| compound | symmetry | system | functional | lowest optical-branch frequency at the BZ center (negative for an imaginary mode) [cm⁻¹] |
|---|---|---|---|---|
| SrO2 | Immm | at 10 GPa | DFT (PBEsol) | 208.7 |
| CdMg$_{2}$S$_{2}$Se | R3m | under an applied pressure of 2 GPa | HISS | 46.12 |
| La2ZnAl3 | R-3m | on the lattice of Sc2ZnAl3 | hybrid DFT (HSE06) | 134.7 |
| Pb$_{2}$GeSe$_{2}$Te | P3m1 | at the lattice parameters of Pb$_{2}$SnSe$_{2}$Te | MACE-MPA-0 (machine-learned potential) | 34.43 |